Relaxed structures from a DFT study of these cases:
- tricarbonyl(2,3-dimethylbutadiene)ruthenium adsorbed on Si(100)-(2×1), with one OH and one H on each dimer, and every OH on the same side of the row
- the reaction O-H* + Ru(dmbd)(CO)3 → O-Ru(CO)3(dmbd·H)* (Ru(dmbd)(CO)3 = tricarbonyl(2,3-dimethylbutadiene)ruthenium) on Si(100)-(2×1), with one OH and one H on each dimer, and every OH on the same side of the row
- the reaction Si-H* + Ru(dmbd)(CO)3 → Si-Ru(CO)3(dmbd·H)* (Ru(dmbd)(CO)3 = tricarbonyl(2,3-dimethylbutadiene)ruthenium) on Si(100)-(2×1), with one OH and one H on each dimer, and every OH on the same side of the row
- the reaction Ru(dmbd)(CO)3 → Ru(dmbd)(CO)2* + CO (Ru(dmbd)(CO)3 = tricarbonyl(2,3-dimethylbutadiene)ruthenium) on Si(100)-(2×1), with one OH and one H on each dimer, and every OH on the same side of the row

They can include metastable forms and reference structures, such as a clean host or a free molecule. Learned potentials proposed many of the starting structures, and made any amorphous part.

A slab (C9H34O7RuSi56), relaxed in r2SCAN+rVV10 with the first 32 atoms held:
107
Lattice="10.8715 0 0 0 10.8715 0 0 0 32.5" pbc="T T F"
H 0.806 0.806 6.005
H 6.239 0.804 6
H 1.912 1.912 6.005
H 7.35 1.914 6
H 3.524 3.524 6.005
H 8.957 3.522 6
H 4.63 4.63 6.005
H 10.068 4.632 6
H 0.804 6.239 6
H 6.242 6.242 6.005
H 7.348 7.348 6.005
H 1.914 7.35 6
H 3.522 8.957 6
H 8.959 8.959 6.005
H 4.632 10.068 6
H 10.066 10.066 6.005
Si 0 0 6.928
Si 5.436 0 6.928
Si 2.718 2.718 6.928
Si 8.154 2.718 6.928
Si 0 5.436 6.928
Si 5.436 5.436 6.928
Si 2.718 8.154 6.928
Si 8.154 8.154 6.928
Si 4.077 1.359 8.287
Si 9.513 1.359 8.287
Si 1.359 4.077 8.287
Si 6.795 4.077 8.287
Si 4.077 6.795 8.287
Si 9.513 6.795 8.287
Si 1.359 9.513 8.287
Si 6.795 9.513 8.287
Si 8.129 0.022 9.641
Si 5.448 2.693 9.648
Si 10.848 2.746 9.642
Si 8.185 5.42 9.645
Si 2.695 5.453 9.644
Si 0.016 8.123 9.648
Si 5.417 8.176 9.64
Si 2.744 10.86 9.642
Si 1.367 1.378 10.917
Si 4.056 4.063 10.935
Si 6.807 6.807 10.922
Si 9.501 9.507 10.92
Si 6.796 1.358 11.077
Si 9.524 4.088 11.086
Si 1.347 6.771 11.082
Si 4.085 9.518 11.069
Si 5.469 5.405 12.206
Si 0.024 10.858 12.198
Si 2.685 2.731 12.294
Si 8.147 8.166 12.275
Si 2.72 8.144 12.433
Si 8.17 2.715 12.461
Si 0.014 5.412 12.527
Si 5.445 10.869 12.481
Si 4.158 6.706 13.634
Si 9.623 1.288 13.661
Si 4.007 1.417 13.716
Si 6.739 4.128 13.722
Si 9.447 6.867 13.74
Si 1.3 9.563 13.679
Si 6.857 9.464 13.789
Si 1.402 3.979 13.863
Si 2.235 0.448 14.91
Si 4.93 3.212 14.916
Si 3.269 4.966 14.94
Si 7.635 5.946 14.927
Si 5.893 7.622 14.917
Si 10.376 8.681 14.914
Si 8.702 10.413 14.929
Si 0.468 2.112 15.08
H 5.262 2.848 16.322
H 7.964 5.6 16.347
H 10.752 8.39 16.33
H 2.647 10.836 16.264
O 5.255 7.882 16.448
O 8.422 0.071 16.489
O 3.011 5.514 16.499
O 0.079 5.731 16.498
O 10.825 2.164 16.613
H 3.564 6.275 16.722
H 9.116 0.696 16.752
H 5.777 8.432 17.04
H 2.617 2.99 17.201
C 10.693 4.86 17.181
H 2.005 1.426 17.75
O 7.319 2.915 17.802
C 8.447 3.042 17.881
C 2.434 2.365 18.076
Ru 10.318 3.333 18.286
H 0.115 0.841 18.471
H 3.415 2.163 18.525
H 2.723 4.87 18.822
C 1.599 3.083 19.1
C 10.691 1.4 19.351
C 2.301 4.301 19.65
C 9.775 4.44 19.673
C 0.68 2.36 19.926
H 9.948 0.934 19.987
H 1.649 4.962 20.221
H 3.131 4.001 20.3
O 9.414 5.165 20.486
C 0.49 2.704 21.378
H 0.691 3.745 21.615
H 10.361 2.447 21.726
H 1.205 2.101 21.947

A slab (H24O4Si56), relaxed in r2SCAN+rVV10 with the first 32 atoms held:
84
Lattice="10.8715 0 0 0 10.8715 0 0 0 32.5" pbc="T T F"
H 0.806 0.806 6.006
H 6.239 0.804 6
H 1.912 1.912 6.006
H 7.35 1.914 6
H 3.524 3.524 6.006
H 8.957 3.522 6
H 4.63 4.63 6.006
H 10.068 4.632 6
H 0.804 6.239 6
H 6.242 6.242 6.006
H 7.348 7.348 6.006
H 1.914 7.35 6
H 3.522 8.957 6
H 8.959 8.959 6.006
H 4.632 10.068 6
H 10.066 10.066 6.006
Si 0 0 6.928
Si 5.436 0 6.928
Si 2.718 2.718 6.928
Si 8.154 2.718 6.928
Si 0 5.436 6.928
Si 5.436 5.436 6.928
Si 2.718 8.154 6.928
Si 8.154 8.154 6.928
Si 4.077 1.359 8.287
Si 9.513 1.359 8.287
Si 1.359 4.077 8.287
Si 6.795 4.077 8.287
Si 4.077 6.795 8.287
Si 9.513 6.795 8.287
Si 1.359 9.513 8.287
Si 6.795 9.513 8.287
Si 8.131 0.023 9.644
Si 5.459 2.698 9.643
Si 10.849 2.741 9.644
Si 8.174 5.413 9.643
Si 2.695 5.459 9.644
Si 0.023 8.134 9.643
Si 5.413 8.177 9.643
Si 2.739 10.849 9.643
Si 1.356 1.357 10.921
Si 4.077 4.078 10.921
Si 6.791 6.793 10.921
Si 9.513 9.514 10.921
Si 6.796 1.362 11.079
Si 9.512 4.077 11.079
Si 1.36 6.797 11.079
Si 4.076 9.513 11.079
Si 2.73 2.703 12.235
Si 5.441 5.429 12.246
Si 8.165 8.139 12.234
Si 0.005 10.865 12.245
Si 8.158 2.716 12.48
Si 0.004 5.434 12.473
Si 2.722 8.152 12.479
Si 5.439 10.87 12.472
Si 9.582 1.283 13.732
Si 4.014 1.423 13.729
Si 1.432 3.994 13.705
Si 6.73 4.144 13.73
Si 4.146 6.718 13.731
Si 9.449 6.859 13.729
Si 6.866 9.43 13.705
Si 1.294 9.58 13.73
Si 2.218 0.503 14.94
Si 0.503 2.215 14.946
Si 4.935 3.221 14.939
Si 3.208 4.919 14.941
Si 7.653 5.939 14.941
Si 5.936 7.65 14.945
Si 10.37 8.656 14.939
Si 8.643 10.354 14.941
H 2.585 0.135 16.341
H 5.296 2.857 16.343
H 8.021 5.572 16.343
H 10.73 8.292 16.343
O 0.001 2.626 16.479
O 2.653 5.279 16.471
O 5.434 8.063 16.477
O 8.087 10.71 16.472
H 0.545 3.278 16.932
H 5.974 8.722 16.925
H 8.64 0.425 16.997
H 3.197 5.879 16.99

A slab (C8H34O6RuSi56), relaxed in r2SCAN+rVV10 with the first 32 atoms held:
105
Lattice="10.8715 0 0 0 10.8715 0 0 0 32.5" pbc="T T F"
H 0.806 0.806 6.006
H 6.239 0.804 6
H 1.912 1.912 6.006
H 7.35 1.914 6
H 3.524 3.524 6.006
H 8.957 3.522 6
H 4.63 4.63 6.006
H 10.068 4.632 6
H 0.804 6.239 6
H 6.242 6.242 6.006
H 7.348 7.348 6.006
H 1.914 7.35 6
H 3.522 8.957 6
H 8.959 8.959 6.006
H 4.632 10.068 6
H 10.066 10.066 6.006
Si 0 0 6.928
Si 5.436 0 6.928
Si 2.718 2.718 6.928
Si 8.154 2.718 6.928
Si 0 5.436 6.928
Si 5.436 5.436 6.928
Si 2.718 8.154 6.928
Si 8.154 8.154 6.928
Si 4.077 1.359 8.287
Si 9.513 1.359 8.287
Si 1.359 4.077 8.287
Si 6.795 4.077 8.287
Si 4.077 6.795 8.287
Si 9.513 6.795 8.287
Si 1.359 9.513 8.287
Si 6.795 9.513 8.287
Si 8.122 0.023 9.643
Si 5.447 2.692 9.645
Si 10.851 2.741 9.639
Si 8.174 5.429 9.649
Si 2.697 5.455 9.643
Si 0.017 8.125 9.64
Si 5.417 8.178 9.647
Si 2.756 10.85 9.644
Si 1.38 1.372 10.907
Si 4.068 4.07 10.931
Si 6.798 6.814 10.942
Si 9.49 9.495 10.91
Si 6.77 1.344 11.082
Si 9.514 4.081 11.069
Si 1.364 6.796 11.074
Si 4.1 9.52 11.092
Si 5.456 5.414 12.231
Si 0.035 10.834 12.165
Si 2.716 2.716 12.276
Si 8.137 8.182 12.297
Si 8.135 2.716 12.435
Si 0.008 5.434 12.469
Si 2.742 8.147 12.461
Si 5.443 10.864 12.541
Si 9.592 1.261 13.58
Si 6.729 4.123 13.727
Si 4.168 6.71 13.695
Si 9.447 6.846 13.714
Si 1.305 9.576 13.684
Si 3.991 1.425 13.774
Si 1.419 4.027 13.762
Si 6.867 9.457 13.866
Si 2.15 0.513 14.929
Si 0.433 2.188 14.865
Si 7.677 5.903 14.937
Si 10.415 8.622 14.898
Si 8.779 10.393 14.935
Si 4.931 3.226 14.961
Si 3.232 4.956 14.962
Si 5.934 7.576 14.994
H 8.052 5.525 16.334
H 10.824 8.252 16.285
H 2.334 0.159 16.361
O 10.593 2.408 16.377
H 5.315 2.885 16.363
O 8.719 0.179 16.498
O 2.783 5.423 16.492
O 5.365 7.754 16.541
H 9.27 0.977 16.603
O 4.761 10.743 16.618
H 3.372 6.069 16.901
H 0.22 2.894 17.041
H 5.931 8.28 17.129
C 5.77 10.723 17.18
H 8.531 8.142 17.516
H 10.509 9.475 18.079
Ru 7.312 10.704 18.226
C 7.96 8.598 18.322
C 7.167 1.655 18.664
H 7.19 7.939 18.718
O 7.07 2.755 18.997
C 10.23 9.437 19.133
C 8.74 9.365 19.273
H 10.684 8.532 19.548
H 10.669 10.296 19.637
H 6.082 9.089 20.015
C 6.57 10.056 20.099
C 8.017 10.112 20.231
H 6.014 10.754 20.717
H 9.604 0.541 20.955
C 8.652 0.116 21.269
H 7.983 0.935 21.533
H 8.832 10.408 22.18

A slab (C8H34O6RuSi56), relaxed in r2SCAN+rVV10 with the first 32 atoms held:
105
Lattice="10.8715 0 0 0 10.8715 0 0 0 32.5" pbc="T T F"
H 0.806 0.806 6.006
H 6.239 0.804 6
H 1.912 1.912 6.006
H 7.35 1.914 6
H 3.524 3.524 6.006
H 8.957 3.522 6
H 4.63 4.63 6.006
H 10.068 4.632 6
H 0.804 6.239 6
H 6.242 6.242 6.006
H 7.348 7.348 6.006
H 1.914 7.35 6
H 3.522 8.957 6
H 8.959 8.959 6.006
H 4.632 10.068 6
H 10.066 10.066 6.006
Si 0 0 6.928
Si 5.436 0 6.928
Si 2.718 2.718 6.928
Si 8.154 2.718 6.928
Si 0 5.436 6.928
Si 5.436 5.436 6.928
Si 2.718 8.154 6.928
Si 8.154 8.154 6.928
Si 4.077 1.359 8.287
Si 9.513 1.359 8.287
Si 1.359 4.077 8.287
Si 6.795 4.077 8.287
Si 4.077 6.795 8.287
Si 9.513 6.795 8.287
Si 1.359 9.513 8.287
Si 6.795 9.513 8.287
Si 8.122 0.023 9.642
Si 5.447 2.692 9.646
Si 10.851 2.741 9.639
Si 8.174 5.429 9.649
Si 2.697 5.455 9.643
Si 0.017 8.125 9.641
Si 5.417 8.178 9.647
Si 2.756 10.85 9.644
Si 1.38 1.372 10.907
Si 4.067 4.071 10.932
Si 6.798 6.814 10.942
Si 9.491 9.495 10.91
Si 6.769 1.343 11.082
Si 9.514 4.081 11.068
Si 1.364 6.796 11.074
Si 4.099 9.52 11.092
Si 5.456 5.414 12.231
Si 0.036 10.833 12.165
Si 2.714 2.716 12.276
Si 8.138 8.182 12.297
Si 8.134 2.716 12.434
Si 0.008 5.434 12.469
Si 2.743 8.147 12.462
Si 5.442 10.864 12.541
Si 9.591 1.262 13.579
Si 6.729 4.122 13.727
Si 4.169 6.71 13.697
Si 9.447 6.846 13.714
Si 1.306 9.576 13.686
Si 3.99 1.425 13.773
Si 1.417 4.027 13.766
Si 6.867 9.455 13.866
Si 2.148 0.515 14.929
Si 0.43 2.187 14.867
Si 7.679 5.901 14.936
Si 10.414 8.622 14.899
Si 8.779 10.393 14.933
Si 4.93 3.225 14.96
Si 3.233 4.955 14.963
Si 5.937 7.574 14.995
H 8.054 5.524 16.333
H 10.818 8.255 16.288
H 2.333 0.166 16.363
O 10.587 2.399 16.38
H 5.311 2.883 16.362
O 8.721 0.177 16.496
O 2.787 5.422 16.493
O 5.373 7.747 16.545
H 9.277 0.973 16.6
O 4.767 10.717 16.558
H 3.377 6.066 16.902
H 0.22 2.864 17.054
H 5.939 8.275 17.132
C 5.766 10.719 17.138
H 8.522 8.154 17.561
H 10.5 9.392 18.121
Ru 7.293 10.73 18.207
C 7.945 8.625 18.353
C 7.141 1.688 18.611
H 7.168 7.978 18.755
O 7.041 2.793 18.922
C 10.204 9.498 19.164
C 8.713 9.417 19.292
H 10.618 10.43 19.546
H 10.669 8.673 19.714
H 6.049 9.15 20.019
C 6.535 10.119 20.086
C 7.98 10.18 20.229
H 5.973 10.828 20.685
H 9.567 0.612 20.945
C 8.609 0.2 21.258
H 7.942 1.028 21.5
H 8.776 10.507 22.18

A slab (C9H34O7RuSi56), relaxed in r2SCAN+rVV10 with the first 32 atoms held:
107
Lattice="10.8715 0 0 0 10.8715 0 0 0 32.5" pbc="T T F"
H 0.806 0.806 6.006
H 6.239 0.804 6
H 1.912 1.912 6.006
H 7.35 1.914 6
H 3.524 3.524 6.006
H 8.957 3.522 6
H 4.63 4.63 6.006
H 10.068 4.632 6
H 0.804 6.239 6
H 6.242 6.242 6.006
H 7.348 7.348 6.006
H 1.914 7.35 6
H 3.522 8.957 6
H 8.959 8.959 6.006
H 4.632 10.068 6
H 10.066 10.066 6.006
Si 0 0 6.928
Si 5.436 0 6.928
Si 2.718 2.718 6.928
Si 8.154 2.718 6.928
Si 0 5.436 6.928
Si 5.436 5.436 6.928
Si 2.718 8.154 6.928
Si 8.154 8.154 6.928
Si 4.077 1.359 8.287
Si 9.513 1.359 8.287
Si 1.359 4.077 8.287
Si 6.795 4.077 8.287
Si 4.077 6.795 8.287
Si 9.513 6.795 8.287
Si 1.359 9.513 8.287
Si 6.795 9.513 8.287
Si 8.136 0.023 9.648
Si 5.461 2.699 9.641
Si 10.842 2.748 9.649
Si 8.173 5.416 9.644
Si 2.694 5.455 9.647
Si 0.021 8.129 9.641
Si 5.417 8.173 9.645
Si 2.739 10.85 9.635
Si 1.359 1.359 10.909
Si 4.088 4.08 10.924
Si 6.797 6.791 10.931
Si 9.51 9.5 10.925
Si 6.814 1.385 11.079
Si 9.502 4.087 11.093
Si 1.335 6.776 11.078
Si 4.076 9.516 11.067
Si 2.727 2.71 12.224
Si 0.006 10.866 12.224
Si 5.454 5.426 12.262
Si 8.17 8.125 12.26
Si 5.459 0.011 12.439
Si 2.712 8.133 12.436
Si 8.153 2.749 12.519
Si 10.842 5.436 12.515
Si 9.612 1.303 13.72
Si 4.046 1.432 13.69
Si 1.415 3.975 13.711
Si 4.125 6.72 13.698
Si 1.291 9.546 13.68
Si 6.875 9.46 13.685
Si 6.732 4.192 13.815
Si 9.403 6.847 13.819
Si 2.293 0.424 14.858
Si 0.609 2.113 14.937
Si 3.162 4.943 14.925
Si 5.899 7.698 14.896
Si 10.372 8.677 14.942
Si 8.661 10.401 14.914
Si 4.9 3.237 14.951
Si 7.598 5.995 15.144
H 2.657 0.057 16.264
H 10.768 8.356 16.349
O 8.225 0.105 16.415
H 5.233 2.846 16.36
O 2.533 5.367 16.403
O 5.445 8.17 16.445
H 10.187 5.178 16.55
H 4.795 8.879 16.475
O 0.478 2.249 16.567
H 7.983 3.856 16.941
H 10.732 2.855 17.007
H 3.143 5.772 17.027
H 7.954 10.298 17.043
H 8.021 2.171 17.118
C 9.912 5.351 17.598
C 8.082 3.069 17.749
Ru 7.773 5.648 17.678
C 7.99 7.457 17.748
C 5.839 5.682 17.874
H 10.499 6.21 17.921
O 8.167 8.582 17.911
O 4.74 5.717 18.194
H 7.203 3.027 18.395
H 9.642 0.989 18.545
C 9.376 3.1 18.519
C 10.215 4.159 18.462
H 1.459 4.371 18.456
C 0.654 4.238 19.185
C 9.621 1.821 19.256
C 8.019 5.515 19.617
H 10.553 1.815 19.812
H 0.876 3.365 19.794
H 0.662 5.121 19.831
H 8.8 1.62 19.953
O 8.158 5.601 20.745

A slab (H24O4Si56), relaxed in r2SCAN+rVV10 with the first 32 atoms held:
84
Lattice="10.8715 0 0 0 10.8715 0 0 0 32.5" pbc="T T F"
H 0.806 0.806 6.005
H 6.239 0.804 6
H 1.912 1.912 6.005
H 7.35 1.914 6
H 3.524 3.524 6.005
H 8.957 3.522 6
H 4.63 4.63 6.005
H 10.068 4.632 6
H 0.804 6.239 6
H 6.242 6.242 6.005
H 7.348 7.348 6.005
H 1.914 7.35 6
H 3.522 8.957 6
H 8.959 8.959 6.005
H 4.632 10.068 6
H 10.066 10.066 6.005
Si 0 0 6.928
Si 5.436 0 6.928
Si 2.718 2.718 6.928
Si 8.154 2.718 6.928
Si 0 5.436 6.928
Si 5.436 5.436 6.928
Si 2.718 8.154 6.928
Si 8.154 8.154 6.928
Si 4.077 1.359 8.287
Si 9.513 1.359 8.287
Si 1.359 4.077 8.287
Si 6.795 4.077 8.287
Si 4.077 6.795 8.287
Si 9.513 6.795 8.287
Si 1.359 9.513 8.287
Si 6.795 9.513 8.287
Si 8.131 0.023 9.643
Si 5.458 2.697 9.643
Si 10.849 2.741 9.644
Si 8.175 5.414 9.643
Si 2.695 5.459 9.644
Si 0.022 8.133 9.643
Si 5.413 8.177 9.644
Si 2.739 10.85 9.643
Si 1.357 1.358 10.922
Si 4.076 4.077 10.922
Si 6.792 6.793 10.921
Si 9.511 9.512 10.922
Si 6.795 1.36 11.079
Si 9.513 4.078 11.079
Si 1.36 6.797 11.079
Si 4.077 9.514 11.079
Si 2.728 2.705 12.239
Si 5.443 5.426 12.243
Si 8.164 8.14 12.239
Si 0.007 10.861 12.243
Si 8.157 2.716 12.477
Si 0.004 5.434 12.476
Si 2.722 8.152 12.478
Si 5.44 10.869 12.476
Si 9.583 1.281 13.723
Si 4.014 1.424 13.732
Si 1.431 3.997 13.715
Si 6.731 4.142 13.73
Si 4.147 6.717 13.723
Si 9.45 6.859 13.731
Si 6.867 9.431 13.714
Si 1.295 9.578 13.732
Si 2.218 0.503 14.942
Si 0.498 2.211 14.944
Si 4.936 3.221 14.942
Si 3.212 4.925 14.943
Si 7.655 5.937 14.941
Si 5.934 7.645 14.944
Si 10.371 8.657 14.942
Si 8.647 10.36 14.942
H 2.582 0.136 16.344
H 5.299 2.857 16.345
H 8.019 5.569 16.343
H 10.733 8.292 16.346
O 10.846 2.606 16.475
O 2.673 5.306 16.473
O 5.411 8.039 16.476
O 8.108 10.74 16.473
H 8.628 0.521 16.953
H 0.517 3.242 16.952
H 3.204 5.943 16.961
H 5.956 8.672 16.955

A slab (C8H34O6RuSi56), relaxed in r2SCAN+rVV10 with the first 32 atoms held:
105
Lattice="10.8715 0 0 0 10.8715 0 0 0 32.5" pbc="T T F"
H 0.806 0.806 6.005
H 6.239 0.804 6
H 1.912 1.912 6.005
H 7.35 1.914 6
H 3.524 3.524 6.005
H 8.957 3.522 6
H 4.63 4.63 6.005
H 10.068 4.632 6
H 0.804 6.239 6
H 6.242 6.242 6.005
H 7.348 7.348 6.005
H 1.914 7.35 6
H 3.522 8.957 6
H 8.959 8.959 6.005
H 4.632 10.068 6
H 10.066 10.066 6.005
Si 0 0 6.928
Si 5.436 0 6.928
Si 2.718 2.718 6.928
Si 8.154 2.718 6.928
Si 0 5.436 6.928
Si 5.436 5.436 6.928
Si 2.718 8.154 6.928
Si 8.154 8.154 6.928
Si 4.077 1.359 8.287
Si 9.513 1.359 8.287
Si 1.359 4.077 8.287
Si 6.795 4.077 8.287
Si 4.077 6.795 8.287
Si 9.513 6.795 8.287
Si 1.359 9.513 8.287
Si 6.795 9.513 8.287
Si 8.135 0.024 9.646
Si 5.474 2.696 9.644
Si 10.84 2.741 9.642
Si 8.165 5.41 9.645
Si 2.697 5.459 9.638
Si 0.02 8.146 9.648
Si 5.415 8.173 9.643
Si 2.735 10.843 9.64
Si 1.337 1.341 10.91
Si 4.097 4.089 10.906
Si 6.785 6.788 10.931
Si 9.516 9.532 10.942
Si 6.817 1.366 11.091
Si 9.487 4.061 11.082
Si 1.36 6.799 11.068
Si 4.082 9.513 11.074
Si 2.753 2.679 12.165
Si 8.174 8.131 12.23
Si 10.855 0.028 12.297
Si 5.432 5.434 12.275
Si 10.852 5.433 12.434
Si 8.16 2.71 12.541
Si 2.726 8.151 12.469
Si 5.46 10.865 12.461
Si 1.437 3.979 13.579
Si 4.023 1.422 13.685
Si 9.447 6.84 13.727
Si 6.886 9.427 13.695
Si 1.293 9.564 13.714
Si 6.707 4.142 13.772
Si 4.135 6.744 13.764
Si 9.584 1.302 13.867
Si 2.26 0.468 14.899
Si 0.626 2.238 14.936
Si 4.866 3.232 14.929
Si 3.147 4.905 14.866
Si 10.396 8.619 14.936
Si 7.648 5.942 14.959
Si 5.951 7.672 14.96
Si 8.653 10.292 14.994
H 2.665 0.101 16.288
H 10.771 8.242 16.333
H 5.052 2.882 16.363
O 2.431 5.12 16.378
H 8.03 5.601 16.361
O 0.572 2.891 16.5
O 5.506 8.139 16.491
O 8.085 10.466 16.542
O 7.49 2.575 16.554
H 1.123 3.689 16.604
H 6.099 8.782 16.898
H 2.934 5.591 17.05
H 8.652 0.121 17.131
C 8.488 2.567 17.136
H 0.364 10.863 17.551
H 2.344 1.213 18.135
Ru 10.012 2.564 18.21
C 10.654 0.457 18.344
C 9.869 4.392 18.624
H 9.877 10.677 18.737
O 9.776 5.496 18.939
C 2.041 1.31 19.178
C 0.55 1.238 19.294
H 2.458 2.235 19.573
H 2.496 0.476 19.722
H 8.752 0.976 20.003
C 9.241 1.943 20.079
C 10.685 1.997 20.232
H 8.678 2.65 20.681
H 1.407 3.274 20.981
C 0.438 2.874 21.275
H 10.651 3.71 21.512
H 0.581 2.302 22.197

A slab (C8H34O6RuSi56), relaxed in r2SCAN+rVV10 with the first 32 atoms held:
105
Lattice="10.8715 0 0 0 10.8715 0 0 0 32.5" pbc="T T F"
H 0.806 0.806 6.005
H 6.239 0.804 6
H 1.912 1.912 6.005
H 7.35 1.914 6
H 3.524 3.524 6.005
H 8.957 3.522 6
H 4.63 4.63 6.005
H 10.068 4.632 6
H 0.804 6.239 6
H 6.242 6.242 6.005
H 7.348 7.348 6.005
H 1.914 7.35 6
H 3.522 8.957 6
H 8.959 8.959 6.005
H 4.632 10.068 6
H 10.066 10.066 6.005
Si 0 0 6.928
Si 5.436 0 6.928
Si 2.718 2.718 6.928
Si 8.154 2.718 6.928
Si 0 5.436 6.928
Si 5.436 5.436 6.928
Si 2.718 8.154 6.928
Si 8.154 8.154 6.928
Si 4.077 1.359 8.287
Si 9.513 1.359 8.287
Si 1.359 4.077 8.287
Si 6.795 4.077 8.287
Si 4.077 6.795 8.287
Si 9.513 6.795 8.287
Si 1.359 9.513 8.287
Si 6.795 9.513 8.287
Si 8.135 0.025 9.647
Si 5.474 2.696 9.644
Si 10.84 2.741 9.643
Si 8.165 5.41 9.646
Si 2.697 5.459 9.639
Si 0.021 8.147 9.649
Si 5.415 8.173 9.643
Si 2.735 10.843 9.641
Si 1.337 1.342 10.911
Si 4.097 4.09 10.907
Si 6.785 6.789 10.932
Si 9.516 9.532 10.942
Si 6.817 1.367 11.092
Si 9.487 4.061 11.082
Si 1.361 6.799 11.068
Si 4.082 9.513 11.074
Si 2.753 2.68 12.166
Si 8.174 8.132 12.231
Si 10.855 0.028 12.297
Si 5.432 5.434 12.276
Si 10.852 5.434 12.435
Si 8.16 2.71 12.541
Si 2.726 8.151 12.469
Si 5.46 10.865 12.462
Si 1.437 3.98 13.58
Si 4.024 1.422 13.685
Si 9.447 6.84 13.727
Si 6.886 9.428 13.696
Si 1.293 9.564 13.714
Si 6.708 4.143 13.773
Si 4.135 6.744 13.766
Si 9.584 1.302 13.866
Si 2.26 0.468 14.898
Si 0.625 2.238 14.934
Si 4.867 3.232 14.929
Si 3.148 4.905 14.868
Si 10.396 8.619 14.937
Si 7.648 5.943 14.96
Si 5.951 7.673 14.963
Si 8.654 10.292 14.995
H 2.666 0.1 16.287
H 10.772 8.242 16.333
H 5.053 2.882 16.363
O 2.434 5.117 16.381
H 8.03 5.601 16.362
O 0.568 2.893 16.497
O 5.504 8.141 16.493
O 8.089 10.466 16.544
O 7.489 2.569 16.558
H 1.122 3.689 16.602
H 6.093 8.786 16.902
H 8.655 0.121 17.132
C 8.487 2.564 17.14
H 2.939 5.581 17.055
H 0.37 10.865 17.547
H 2.345 1.261 18.109
Ru 10.014 2.566 18.209
C 10.664 0.46 18.343
C 9.864 4.393 18.625
H 9.889 10.681 18.742
O 9.766 5.497 18.941
C 2.054 1.323 19.157
C 0.563 1.245 19.286
H 2.475 2.234 19.579
H 2.515 0.471 19.667
H 8.771 0.975 20.013
C 9.257 1.944 20.085
C 10.703 2.004 20.228
H 8.696 2.65 20.689
H 1.414 3.31 20.948
C 0.46 2.889 21.262
H 10.662 3.711 21.515
H 0.636 2.318 22.179

A slab (C9H34O7RuSi56), relaxed in r2SCAN+rVV10 with the first 32 atoms held:
107
Lattice="10.8715 0 0 0 10.8715 0 0 0 32.5" pbc="T T F"
H 0.806 0.806 6.005
H 6.239 0.804 6
H 1.912 1.912 6.005
H 7.35 1.914 6
H 3.524 3.524 6.005
H 8.957 3.522 6
H 4.63 4.63 6.005
H 10.068 4.632 6
H 0.804 6.239 6
H 6.242 6.242 6.005
H 7.348 7.348 6.005
H 1.914 7.35 6
H 3.522 8.957 6
H 8.959 8.959 6.005
H 4.632 10.068 6
H 10.066 10.066 6.005
Si 0 0 6.928
Si 5.436 0 6.928
Si 2.718 2.718 6.928
Si 8.154 2.718 6.928
Si 0 5.436 6.928
Si 5.436 5.436 6.928
Si 2.718 8.154 6.928
Si 8.154 8.154 6.928
Si 4.077 1.359 8.287
Si 9.513 1.359 8.287
Si 1.359 4.077 8.287
Si 6.795 4.077 8.287
Si 4.077 6.795 8.287
Si 9.513 6.795 8.287
Si 1.359 9.513 8.287
Si 6.795 9.513 8.287
Si 8.131 0.02 9.646
Si 5.457 2.687 9.641
Si 10.85 2.742 9.644
Si 8.184 5.415 9.64
Si 2.693 5.458 9.643
Si 0.012 8.133 9.647
Si 5.414 8.178 9.642
Si 2.738 10.858 9.644
Si 1.361 1.369 10.93
Si 4.07 4.065 10.911
Si 6.808 6.803 10.912
Si 9.504 9.512 10.937
Si 6.793 1.352 11.082
Si 9.519 4.08 11.082
Si 1.349 6.793 11.077
Si 4.077 9.52 11.073
Si 5.468 5.405 12.193
Si 0.015 10.864 12.24
Si 2.718 2.726 12.264
Si 8.144 8.153 12.27
Si 8.164 2.709 12.466
Si 0.006 5.433 12.495
Si 2.713 8.158 12.454
Si 5.435 10.863 12.488
Si 4.156 6.698 13.624
Si 9.601 1.294 13.711
Si 4.007 1.424 13.733
Si 6.735 4.131 13.709
Si 9.444 6.861 13.744
Si 1.299 9.579 13.734
Si 1.436 4.02 13.772
Si 6.843 9.436 13.774
Si 4.946 3.216 14.929
Si 3.269 4.957 14.933
Si 7.645 5.922 14.933
Si 5.89 7.586 14.924
Si 10.359 8.674 14.936
Si 8.66 10.401 14.942
Si 2.214 0.503 14.953
Si 0.501 2.223 14.976
H 2.593 0.124 16.349
H 5.323 2.866 16.333
H 7.98 5.548 16.342
H 10.712 8.341 16.35
O 8.312 0.096 16.471
O 0.086 2.732 16.494
O 2.956 5.516 16.467
O 5.229 7.798 16.451
H 3.562 6.223 16.726
H 7.753 10.4 17.008
H 10.633 2.052 17.094
H 0.446 6.316 17.244
H 5.871 7.953 17.151
H 1.924 7.8 17.455
O 7.731 8.274 17.93
H 10.002 5.448 18.053
C 0.151 5.814 18.163
H 0.802 4.941 18.263
O 0.091 0.363 18.37
C 2.279 8.009 18.462
H 2.581 9.056 18.517
H 3.176 7.406 18.634
C 8.655 8.387 18.618
C 10.625 10.264 18.881
C 0.276 6.676 19.38
C 1.27 7.692 19.523
Ru 10.142 8.635 19.752
H 9.372 5.895 20.302
C 10.218 6.552 20.47
C 1.234 8.453 20.742
H 1.889 9.316 20.79
C 9.244 9.331 21.296
H 10.572 6.562 21.493
H 1.091 7.954 21.692
O 8.729 9.719 22.24
